{"compound": "ScNbSn4", "space_group": "#97", "method": "optB88-vdW", "DOS within ~0.2 eV of EF [states/eV per atom]": 0.726}
{"compound": "Pb3Si5", "space_group": "#25", "system": "+2% equibiaxial strain in (001)", "method": "r²SCAN", "DOS within ~0.2 eV of EF [states/eV per atom]": 0.192, "direction-averaged in-plane stress σip (positive for tension) [GPa]": 1.607}